{"compound": "ZnSiS3", "space_group": "R3m, rhombohedral", "method": "PBE+D3(BJ)", "average volume per atom [Å3/atom]": 18.3}
{"compound": "Ni5Te8", "space_group": "P-3m1, trigonal", "system": "I_Te defect (3-fold site), x_I = 6.25%", "method": "PBE", "unit-cell edge length a [Å]": 7.852, "unit cell dimension c [Å]": 5.403, "mean distance between the dopant and its 3 nearest neighbours [Å]": 2.713, "change in cell volume per atom [%]": 1.319}